With r2SCAN+rVV10, we obtain for cotunnite-type lead bromide a minimum optical vibrational frequency of 21 cm-1, a highest phonon frequency at Γ with the non-analytical term correction of 151 cm-1, a total width of the hyperbolic bands of 76 cm-1 and a lowest polar transverse optical phonon frequency ωTO of 21 cm-1.

Calculations on CsUVO6 (space group P21/c, monoclinic) with r2SCAN+rVV10 yield a minimum optical vibrational frequency of 45 cm-1 and a highest phonon frequency at Γ with the non-analytical term correction of 1027 cm-1.

Calculations on TlCuI2 (space group I4/mcm, tetragonal) with r2SCAN+rVV10 yield a minimum optical vibrational frequency of 20 cm-1, a highest phonon frequency at Γ with the non-analytical term correction of 161 cm-1 and a vibrational frequency of copper moving in phase with its own copies of 99 cm-1.

Calculations on ScTeCl (space group Pmmn) with r2SCAN+rVV10 yield a minimum optical vibrational frequency of 57 cm-1 and a highest phonon frequency at Γ with the non-analytical term correction of 312 cm-1.

Calculations on Na3TaTe4 (space group I-43m) with r2SCAN+rVV10 yield a minimum optical vibrational frequency of 61 cm-1, a highest phonon frequency at Γ with the non-analytical term correction of 222 cm-1 and a vibrational frequency of sodium moving in phase with its own copies of 109 cm-1.

With r2SCAN+rVV10, we obtain for K2Ti2O5 (space group C2/m) a minimum optical vibrational frequency of -8 cm-1 and a highest phonon frequency at Γ with the non-analytical term correction of 941 cm-1.

With r2SCAN+rVV10, we obtain for CaTaVO6 (space group Cm, monoclinic) a minimum optical vibrational frequency of -87 cm-1 and a highest phonon frequency at Γ with the non-analytical term correction of 953 cm-1.

With r2SCAN+rVV10, we obtain for scandium thiophosphate (space group P-1, triclinic) a minimum optical vibrational frequency of 98 cm-1 and a highest phonon frequency at Γ with the non-analytical term correction of 628 cm-1.

With r2SCAN+rVV10, we obtain for PdOsAs2Se2 (space group P21) a minimum optical vibrational frequency of 106 cm-1 and a highest phonon frequency at Γ with the non-analytical term correction of 295 cm-1.

With r2SCAN+D4, we obtain for IBr (space group Cmcm) a minimum optical vibrational frequency of 34 cm-1, a highest phonon frequency at Γ with the non-analytical term correction of 188 cm-1, a total width of the hyperbolic bands of 90 cm-1 and a lowest polar transverse optical phonon frequency ωTO of 57 cm-1.

With r2SCAN+rVV10, we obtain for beta-cesium lead bromide a minimum optical vibrational frequency of 6 cm-1 and a highest vibrational frequency of 158 cm-1.

With r2SCAN+rVV10, we obtain for LiAsF6 (space group R-3) a minimum optical vibrational frequency of 126 cm-1, a highest phonon frequency at Γ with the non-analytical term correction of 759 cm-1 and a vibrational frequency of lithium moving in phase with its own copies of 343 cm-1.

Calculations on Al(SCN)Cl2 (space group Pmc21, orthorhombic) with r2SCAN+rVV10 yield a minimum optical vibrational frequency of 27 cm-1, a highest phonon frequency at Γ with the non-analytical term correction of 2236 cm-1, a total width of the hyperbolic bands of 270 cm-1 and a lowest polar transverse optical phonon frequency ωTO of 200 cm-1.

Calculations on CsCl-type potassium fluoride with r²SCAN yield a minimum optical vibrational frequency of 164 cm-1 and a wavenumber span over which the real part of the dielectric function ε1 is negative, within 30 to 330 cm⁻¹ of 159 cm-1.

Calculations on CsCu2I3 (space group Cmcm, orthorhombic) with r2SCAN+rVV10 yield a minimum optical vibrational frequency of -34 cm-1 and a highest phonon frequency at Γ with the non-analytical term correction of 157 cm-1.

Calculations on SrPbS2 (space group R-3m, rhombohedral) with r²SCAN yield a minimum optical vibrational frequency of 51 cm-1, a lowest polar transverse optical phonon frequency ωTO of 51 cm-1 and a wavenumber span over which the real part of the dielectric function ε1 is negative, within 30 to 330 cm⁻¹ of 105 cm-1.